When a Ba_Hf-Liᵢ pair in monoclinic HfO₂ (P2₁/c, monoclinic) (charge 0, spin 1/2, about C1 symmetry, nucleus: Hf with 7 O at 2.02 to 2.22 Å, 2.17 Å from the atom with the most spin) is calculated with DFT-HSE06 (remark: this charge is never the stable one), the N↑ − N↓ in the atom's Voronoi cell is -0.006 electrons, the site-projected net spin of p character (PAW sphere) is -0.001 electrons and the atomic d spin population ρd (PAW sphere) is -0.005 electrons.